r2SCAN meta-GGA predicts that NiGeO3 [R-3] has a magnetic moment of 0.40 μB per atom.

DFT (PBEsol) predicts that Cu2 Ni1 Se2 Si1 Te2 [No. 5] has a density of electronic states g(E) within roughly 0.2 eV on either side of the Fermi level of 0.677 states/eV per atom.

HSE06 hybrid DFT predicts that Au1 Nb1 Ti2 [No. 225] has an elastic stiffness c44 of 47.47 GPa, a ν_H of 0.335, a longitudinal wave velocity of the polycrystalline aggregate of 4.978 km s⁻¹, a polycrystalline transverse sound velocity of 2.481 km s⁻¹ and a Debye characteristic temperature from elastic data of 326.2 K.

DFT (PBEsol) gives Bi1 Cs2 Li2 Rb2 Sb1 [No. 6] a mean atomic volume of 40.7 A^3/atom.

r2SCAN+rVV10 predicts that NaNCO [R3m] has a CBM effective mass of 0.62 m0.

HSE06 hybrid DFT gives Hf2 S1 [No. 194] ((10-10) plane strained biaxially by +2.4%) a calculated bandgap of 0.00 eV.

DFT (PBEsol) predicts that Li2ZnSiSe2S2 [C2] has a polycrystalline transverse sound velocity of 2.391 km s⁻¹ and a Debye characteristic temperature from elastic data of 290.3 K.

r2SCAN meta-GGA predicts that Ir1 Nb1 Pb1 [No. 216] has a wavenumber of the lowest-lying optical phonon at the Brillouin zone centre (negative if imaginary) of 157.0 cm⁻¹, a direction-averaged lattice contribution to the thermal conductivity at 300 K of 12.10 W/m·K and an average lattice thermal conductivity of the isotopically pure crystal at 300 K of 12.14 W/m·K.

vdW-DF gives Al2 Hg1 [No. 225] (remark: without LO-TO splitting) a highest optical phonon frequency at Γ of 196 cm⁻¹.

MACE-MPA-0 (machine-learned potential) gives Ag1 Ba2 C1 Ru1 [No. 123] a mean atomic volume of 27.4 A^3/atom.

PET-OMat-S (machine-learned potential) gives Au2 Ir1 [No. 139] a mean atomic volume of 16.7 A^3/atom.

MS0 gives Ca2 In1 La1 N1 [No. 123] a mean atomic volume of 25.2 A^3/atom.